DFT results

Compound	Symmetry	Method	Largest electrons' part of the Pockels coefficient [pm/V]
Al3BN4	Cm	r2SCAN	0.48